Calculations on the gas-phase reaction ZnMeCl → ZnMe + Cl with a collision-limit estimate on CCSD(T)//PBE0-D3(BJ) (remark: not checked against measurements) yield a log10 of an upper bound on the high-pressure rate constant in s⁻¹ (200 °C) of -34.1, a log10 of an upper bound on the high-pressure rate constant in s⁻¹ (300 °C) of -25.2 and a log10 of an upper bound on the high-pressure rate constant in s⁻¹ (400 °C) of -19.0.
Calculations on the reaction Al(CH3)(Cp)* → Al(CH3)* + (Cp)* on Al-terminated γ-TiAl(110) with harmonic transition-state theory on optB88-vdW//rev-vdW-DF2 (remark: the same calculation in rev-vdW-DF2 missed its lab check on barriers) yield a log10 of the forward rate constant in s⁻¹ (200 °C) of 10.1, a log10 of the forward rate constant in s⁻¹ (300 °C) of 10.6, a log10 of the forward rate constant in s⁻¹ (400 °C) of 11.0 and a log10 of the backward rate constant in s⁻¹ (300 °C, per site at unit coverages) of 7.1.
With r2SCAN+rVV10 + spin-orbit coupling, we obtain for Cr_W + H adatom pair in a suspended 2H-WS2 monolayer (remark: such values missed their lab check) a transition level above valence band (+1/0) of -0.04 eV, a transition level below conduction band (+1/0) of 1.75 eV, a transition level relative to the vacuum level (+1/0) of -5.76 eV, a transition level above valence band (0/-1) of 1.48 eV, a transition level below conduction band (0/-1) of 0.23 eV and a transition level relative to the vacuum level (0/-1) of -4.24 eV.
Calculations on As on N's site next to a vacancy of N in wurtzite GaN in P63mc (charge +1, atom: As with 4 Ga at 2.26 to 2.29 Å, part of the defect) with r²SCAN yield a Bader charge of As (ground state) of -0.92 e.
Calculations on TiCl4 on bare beta-Ga2O3(010) (molecular adsorbate, areal density 0.73 nm⁻²) with RPBE-D3//r2SCAN+rVV10 (remark: not checked against measurements; partly dissociated, with a bond stretched by over 18%; the surface is metastable, as it has a lower form; a bond of the surface opens) yield an adsorption energy (negative if bound) of -2.73 eV.
With RPBE//r2SCAN+rVV10, we obtain for the etch step *RuOF + *F → RuOF2(g) (the Ru is an adatom, and takes F from the terrace) on Ru(0001) with 1.0 F per nm² on its terrace (1.01 nm² cell) (remark: not checked against measurements; its electronic state is in doubt; the open-shell product is less sure) an overall barrier (largest rise from any state to a later one, desorption included) of 3.21 eV.
With LC-ωPBE-D3(BJ)/SMD//B3LYP-D4 with no outer waters, we obtain for the aqueous conversion of [WO2(C3H2O4)(OH)(H2O)]⁻ (distorted octahedral, singlet, ligand bound by 2 carboxyl O) to [WO2(C3H2O4)(OH)]⁻ (trigonal bipyramidal, singlet, ligand bound by 2 carboxyl O) (balanced by liquid water; ligand, in any protonation state: malonate) (remark: not checked against measurements) a standard Gibbs energy change at 25 °C of 5.6 kJ/mol.
With transition-state theory on optB88-vdW//r2SCAN+rVV10, we obtain for the reaction O-H* + Ru(EtCp)2 → O-Ru(EtCp)* + EtCpH (Ru(EtCp)2 = bis(ethylcyclopentadienyl)ruthenium) at a full inhibitor layer of acetic acid (bound by AcOH + OH* → C2H3O2* + H2O; 5.7 per nm²), less one molecule per cell, on w-CoO(0001) with a bridging OH density of 5.7 × 10¹⁴ cm⁻² (Co native oxide model) (in-plane cell area 1.40 nm², pressure of the gas 10 Pa) (remark: not checked against measurements; from a constrained structure, not a true saddle; this method nearly closes the oxide's gap; with estimated vibrations) a log10 of the rate constant of the reaction from the adsorbed state in s⁻¹ (250 °C) of -17.8.
With HSE, we obtain for an O vacancy with added H and F near the a-SiO2/a-InGaZnO4 interface (0.8 Å from interface 1 on the amorphous InGaZnO4 side) (remark: one site in one model; a lower structure may be missing; not checked against measurements) a passivation reaction energy (negative if exothermic) exchanging atoms with H2 molecules and F2 molecules (Fermi level at mid-gap of amorphous InGaZnO4) of -4.98 eV and a passivation reaction energy (negative if exothermic) from HF (Fermi level at mid-gap of amorphous InGaZnO4) of -2.08 eV.
Calculations on the etch step (*O)(*Si)(*SiH)SiH + HCl(g) → (*O)(*SiH)SiHCl + *SiH (HCl breaking the Si-Si back bond; O inserted in one of its back bonds) on H-terminated Si(100)-(2×1) (one H per dimer atom) (supercell cross-section 1.18 nm²) with r2SCAN+rVV10 yield a zero-point correction to the activation barrier (from the adsorbed state) of -0.01 eV, a zero-point correction to the transition-state energy (relative to the separated reactants) of 0.02 eV, a zero-point correction to the adsorption energy before reaction of 0.03 eV and a zero-point correction to the reaction energy (from the separated reactants to the product) of 0.07 eV.
With PBEsol with spin-orbit coupling, we obtain for single-layer Ga2S3 with an α-In2Se3-type structure (biaxial strain of -2%, optimized from a polar starting geometry, lower metal four-coordinate and upper metal six-coordinate) (remark: not checked against measurements) a valence band maximum relative to the vacuum above (at 0.27 of the way from Γ to M) of -6.628 eV and a conduction band minimum relative to the vacuum above (at M) of -4.961 eV.
With B2GP-PLYP-D3(BJ)//ωB97X-D3(BJ), we obtain for the gas-phase dissociative ionization e⁻ + TaCl5(py) → TaCl5 + pyridine⁺ + 2 e⁻ (py: pyridine) (remark: not checked against measurements) a thermochemical threshold energy at 0 K of 10.54 eV.
Calculations on H on O's site in MgO in Fm-3m (charge +1, no free-carrier scattering) with PBEsol (partly with r2SCAN force constants) + T-matrix and Boltzmann transport (remark: the same calculation in r2SCAN missed its lab check on dopants that give free carriers; the defect's scattering is probably a little low) yield a lattice thermal conductivity at 300 K (1e17 defects/cm³) of 54.2 W/(m K), a lattice thermal conductivity at 300 K (1e18 defects/cm³) of 54.2 W/(m K), a lattice thermal conductivity at 300 K (1e19 defects/cm³) of 53.6 W/(m K), a lattice thermal conductivity at 300 K (1e20 defects/cm³) of 48.6 W/(m K) and a lattice thermal conductivity at 300 K (1e21 defects/cm³) of 31.3 W/(m K).
Calculations on the reaction O-H* + Ta(NMe2)5 → O-Ta(NMe2)4* + HNMe2 (Ta(NMe2)5 = pentakis(dimethylamido)tantalum) at a full inhibitor layer of acetic acid (bound by AcOH + OH* → C2H3O2* + H2O; 3.4 per nm²) on amorphous SiO2 surface with an OH density of 4.1 nm⁻² (in-plane cell area 1.45 nm², pressure of the gas 10 Pa) with transition-state theory on rev-vdW-DF2//r2SCAN+rVV10 (remark: not checked against measurements; one patch of a glass that a learned potential made; the slab has a lower form; with estimated vibrations) yield a log10 of the net rate per site in s⁻¹, ignoring competing reactions (150 °C) of -18.1, a log10 of the net rate per site in s⁻¹, ignoring competing reactions (250 °C) of -15.6 and a log10 of the net rate per site in s⁻¹, ignoring competing reactions (350 °C) of -13.9.
Calculations on Si-for-Mo substitution at the (112)[1-10] symmetric tilt grain boundary in MoSi2 with the C11b structure (substituting on the most open Mo site, one antisite atom per 0.82 nm²) with r²SCAN (remark: not checked against measurements; the antisite atom relaxes over 1 Å off that site) yield a segregation energy from a substitutional site in bulk MoSi2 (negative if bound) of -2.81 eV.
Calculations on a single Pt adatom on free-standing pristine graphene under 6% biaxial tensile strain with rev-vdW-DF2 on r2SCAN+rVV10 geometries (remark: the same calculation in r2SCAN+rVV10 missed its lab check) yield a binding energy (at its deepest site, against the free atom, positive if bound) of 2.32 eV and an energy relative to the free atom (at the transition state for passing through) of 2.44 eV.